formula; symmetry; case; functional; remark; result
Mg2CrIr5B2; P4/mbm, tetragonal; (110) face, a half layer of Cr termination above MgIr2; r²SCAN; -; electron work function 4.31 eV
CuGa3As2Te2; P-4m2, tetragonal; chromium substituting for copper (CrCu); r²SCAN+rVV10 with HSE06 band edges; -; unpaired electron count at charge 0 5
Ni2Co3O8; C2/m, monoclinic; -; r²SCAN; -; volume 9.2 Å3/atom
Al2GeO4F2; Pnma; O vacancy, site 4c at 0.03 0.25 0.28; r²SCAN with HSE06 band edges; further charges may be stable; "zero-phonon line for electron capture in charge state +2 3.95 eV; Franck-Condon shift d_FC for capture of an electron by a center of charge +2 2.71 eV; average phonon energy ⟨ħω⟩ for electron trapping at a defect of charge +2 40 meV; lower-bound Huang-Rhys factor for capture of an electron by the defect with charge +2 67.5; configuration-coordinate crossing-point barrier for electron capture by the +2 charge state 0.14 eV; PL peak position for radiative electron capture by the +2 charge state 1.23 eV"
trirutile-type nickel antimonate; -; -; r²SCAN+U; -; E_form -1.62 eV per atom
VSe4; C2/c, monoclinic; (10-1) face, Se termination above 2 Se and Se; r²SCAN+rVV10; -; calculated surface bandgap E_g 0.76 eV
Sr9Cu2Zn4O14; C2/m, monoclinic; nitrogen substituting for oxygen (NO), site 4i at 0.08 0 0.59; DD-RSH-CAM; -; "transition level ε(1−/0) measured from the VBM 3.02 eV; transition level ε(1−/0) measured down from the CBM 1.77 eV"
VxTi1−xO2 (x = 0.5); Pmma, orthorhombic; random alloy; r²SCAN+U; The cell didn't keep the structure that is given, since the atoms of one kind of site moved 0.16 Å together, so its values are those of a distorted form; "mixing energy 11.4 meV atom⁻¹; mixing enthalpy interaction parameter 0.137 eV per shared site; net spin magnetic moment per atom 0.17 Bohr magnetons per atom; D_calc 4.43 g/cm3; excess volume relative to Vegard's law 0.1 %"
Cs2TlBr5; Pnma; (101) surface, ending in 2 Br over Cs, TlBr (out of CsTlBr), Cs (out of CsTlBr), Br and 2 Br; r²SCAN+rVV10; -; E_surf 0.21 J/m2
rocksalt tantalum carbide; -; vacancy-mediated silver diffusion on the tantalum sublattice; r²SCAN; The lowest form has the vacancy as far from the guest as the definition allows, so they may repel, and be kept together only by the definition; "E_m (3D) 4.59 eV; peak energy of the highest guest-atom jump 0.68 eV"
chalcopyrite MgSnAs2; I-42d, tetragonal; antisite tin on the arsenic sublattice (SnAs), in the growth that favours it most; r²SCAN+rVV10 with HSE06 band edges; -; "E_f(q = +2, E_F = E_VBM) 1.54 eV; E_f(q = +1, E_F = E_VBM) 1.32 eV; E_f(q = 0, E_F = E_VBM) 1.50 eV; E_f(q = -1, E_F = E_VBM) 2.37 eV"
orthorhombic iron disulfide; -; missing sulfur atom (VS); r²SCAN with HSE06 band edges; -; "transition level ε(0/1+) measured from the VBM 0.77 eV; transition level ε(0/1+) measured down from the CBM 1.46 eV; transition level ε(1−/0) measured from the VBM 1.23 eV; transition level ε(1−/0) measured down from the CBM 1.00 eV; transition level ε(2−/1−) measured from the VBM 1.52 eV; transition level ε(2−/1−) measured down from the CBM 0.72 eV"
AsSe2; C2, monoclinic; (001) face, Se termination above Se and As, from the bulk band edges; r²SCAN+rVV10; -; EA 3.96 eV
CdSbS2Cl; Pnma, orthorhombic; missing sulfur atom (VS), site 4c at 0.24 0.25 0.33, in the growth that favours it most; r²SCAN with HSE06 band edges; -; E_f(q = +2, E_F = E_VBM) -1.29 eV
copper chromium diselenide (CuCrSe2); R3m, rhombohedral; (11-20) face, CuCrSe2 termination above CuCrSe2; r²SCAN; -; "unoccupied surface-state position below the conduction band edge 0.19 eV; tensile surface stress τ averaged over in-plane directions 0.3 N/m"
Sc3FeSi3; C2/m, monoclinic; (100) face, a half layer of Sc termination above a half layer of Si, a half layer of Si, a half layer of ScFe, a half layer of ScFe, a half layer of Si, Si, Sc, a half layer of Si, a half layer of Sc and Sc; r²SCAN; -; electron work function 3.54 eV